First-principles data

According to DFT (PBEsol), TaV4N5 (P-6m2) has a ΔHf of -1.35 eV/atom.
At the DFT (PBEsol) level, SnO2 (P6_222, No. 180) shows a cell parameter a of 5.982 angstrom, a c-axis length of 6.584 angstrom, a volumetric mass density of 3.679 g/cm^3, an avg. NN distance rNN of 1.934 angstrom and a shortest interatomic distance involving Sn of 1.934 angstrom. In experiments on SnO2 (cassiterite, P42/mnm), the density is 6.99 g/cm³ (pure material).
According to DFT (PBEsol), MgZnO2 (P-6m2, No. 187) (-1.5% biaxial strain in the (10-10) plane) (remark: without LO-TO splitting) has a highest Γ-point phonon frequency of 511 cm⁻¹.
According to PET-OMAD-S (machine-learned potential), TiAl (Cmmm) (on the lattice of MoAl) (remark: without LO-TO splitting) has a highest Γ-point phonon frequency of 375 cm⁻¹.
According to PBE+U, Na2YMnF7 (Imma) has a volume of 15.6 A^3/atom.
At the DFT (PBE) level, cubic LaCoO3 (Pm-3m, No. 221) (at 6 GPa) shows a net magnetization of 0.26 μB per atom. As measured, LaCoO3 (perovskite, pseudocubic) has a saturation moment per atom of 0.7 μB (10 K, per Co, at 25 kOe in plane; epitaxial film, tensile-strained on SrTiO3/Si(100), SQUID magnetometry).
According to DFT (PBEsol), θ-Al2O3 (C2/m) has a hole effective mass (harmonic mean over directions) of 4.140 mₑ.
According to DFT (PBEsol), YScSi2O7 (C2, No. 5) has an electron band mass of 1.88 mₑ.
According to PBE+U, Cr2O3F (Amm2) has a largest atomic spin magnetic moment of 2.810 Bohr magnetons.
At the DFT (PBEsol) level, HgZnS2 (Cm, No. 8) shows a computed bandgap of 0.46 eV.
At the DFT (PBEsol) level, NbW2Mo3 (C2/m, No. 12) (-0.8% biaxial strain in the (010) plane) shows a density of states within about 0.2 eV of the Fermi energy of 0.463 states/eV per atom, an elastic strain energy of 2.998 meV per atom and an avg. in-plane stress (+ = tension) of -3.744 GPa.
At the Stillinger-Weber (force field) level, Zn7SSe6 (Imm2, No. 44) (+2.4% uniaxial strain along [100]) shows an elastic strain energy of 3.097 meV per atom and a longitudinal stress in uniaxial tension (+) or compression (−) of 1.903 GPa.